Simulation summary

RuIr in No. 164 by PET-OMAD-S (machine-learned potential) (remark: without LO-TO splitting) → highest-frequency Γ mode without LO–TO splitting 259 1/cm